Simulation summary

DFT-r2SCAN run on Na5Mn24O48 in P4/m finished: mass per unit volume = 4.51 g/cc, energy above the convex hull of competing phases = 9 meV atom⁻¹, cohesive energy E_c = 4.90 eV/atom, Fermi-level density of states = 0.16 per eV per atom